We ran DFT (LDA) on ZrTiTe6 (P-1) (remark: doubtful: it includes the strain energy of another functional's geometry) and found that its alloy formation enthalpy from the P21/m parent compounds ZrTe3 and TiTe3 is 8.979 meV per atom.